Computed values

- H loss from adsorbed CH3CH2OH to give CH3CHOH* and H* on Mo(110) after preadsorption of 2.3 C5H5 per nm², in-plane cell area 1.75 nm²: harmonic transition-state theory on optB88-vdW//rev-vdW-DF2 (remark: the same calculation in rev-vdW-DF2 missed its lab check on clean surfaces' barriers) log10(kf/s⁻¹) at 200 °C 3.5, log10(kf/s⁻¹) at 300 °C 5.0, log10(kf/s⁻¹) at 400 °C 6.1, log10 of the reverse reaction rate per site in s⁻¹ at unit coverages and 300 °C 1.4
- C (Fd-3m), B on C's site next to a vacancy of C, net spin 1 μB at charge -2 and 0 μB at charge -3: HISS (remark: the pair isn't bound at some charges; an unsure charge correction; this method missed its lab check) (2-/3-) charge transition level above the VBM 5.62 eV, (2-/3-) charge transition level below the CBM 0.40 eV